First-principles data

When CeZnSi in P-6m2 is calculated with DFT (r2SCAN), the N_5d(EF) of Ce in states/(eV·Ce atom) is 1.19, the N_4f(EF) of Ce in states/(eV·Ce atom) is 0.89, the N_3d(EF) of Zn in states/(eV·Zn atom) is 0.016 and the N_3p(EF) of Si in states/(eV·Si atom) is 0.13.
We ran r2SCAN0 on Heusler Ru2VSi and found that its ΔEf is -1.1 eV atom⁻¹.
When BaLa2Pt in R3m is calculated with DFT (r2SCAN), the DOS at the Fermi level (SOC included) is 0.83 per eV per atom.
We ran HSE06 + SOC on TlHgAsS3 in Cmce, #64 and found that its intrinsic σ/τ at 900 K is 2.4e-05 ×10¹⁸ per Ω m s.
We ran r2SCAN + SOC on mobile holes (h⁺) in Cu2ZrSeS2 in C2/m, #12 (remark: The undoped crystal's own electrons and holes change the coefficient by 10 μV/K or more up to 10¹⁸ per cm³ at 600 K and up to 10¹⁹ at 900 K, and the second set's often at heavier doping and lower temperature too. Those values hang on the gap, and on giving electrons and holes the same relaxation time. r2SCAN usually makes a gap too narrow. HSE06 gives these bands a gap of 1.23 eV) and found that its thermoelectric power (TEP) at 900 K with doping of 1e+18 per cubic centimetre is 48 uV/K.
We ran DFT (r2SCAN) on a neutral Y vacancy in YMgGa in P-62m (Y-rich) (remark: ends as Mg on Y's site beside a vacancy of Mg) and found that its formation enthalpy is 3.0 eV.
We ran r2SCAN + SOC on Fe2Pt6Au in C2/m, #12 and found that its orbital magnetic moment of iron with spins along [−0.30 0 1] is 0.076 μB, its orbital magnetic moment of gold with spins along [−0.30 0 1] is 0.018 μB, its Fe orbital moment for magnetization along the b axis is 0.069 μB and its Au orbital moment for magnetization along the b axis is 0.016 μB.
When AlAs0.3125Sb0.6875/AlP0.5Sb0.5 on AlP0.5Sb0.5(001) is calculated with HSE06 + SOC (remark: the electron barrier from the first layer into the second and hole barrier from the first layer into the second missed their lab checks), the conduction-band offset (AlP0.5Sb0.5 minus AlAs0.3125Sb0.6875) is -0.093 eV.
We ran r2SCAN with HSE06 band edges on C on O's site in BeSeO3·H2O in P212121 (site 4a at 0.21 0.83 0.88, in the growth that favours it most) and found that its formation energy at the VBM for charge state +3 is 1.95 eV.
When BaP2O6 in P2_1/c, #14 (at 300 K) is calculated with DFT (r2SCAN), the percent of heat-carrying phonon scattering due to four-phonon processes is 9 and the Wigner coherence term as a percentage of total κL is 20.
We ran r2SCAN with HSE06 band edges on niobium substituting for tungsten (NbW) in scheelite CaWO4 (in the growth that favours it most) (remark: further charges may be stable) and found that its defect formation energy at mid-gap is 0.32 eV.
When Fe6NiIr in P4/mmm, #123 is calculated with DFT (r2SCAN), the Ir NQCC (absolute value) is 50.9 MHz and the highest nuclear quadrupole resonance frequency of iridium is 25.5 MHz.